Q: What does r2SCAN+rVV10 give for the band of the O-H stretch of weakly hydrogen-bonded OH bonded to Si (the lower in wavenumber of 2 such; 2 modes per cell) at the reacting site before the step O-H* + HfI4 → O-HfI3* + HI on α-cristobalite SiO$_{2}$(101) surface with 4.9 single silanol groups per nm² (1.6 nm² supercell)?
A: The ⟨d⟩ of the stretching bonds is 0.968 angstrom, the bond-projected interatomic force constant in Cartesian coordinates is 47.1 eV/Å² and the H···O hydrogen-bond length is 2.30 angstrom.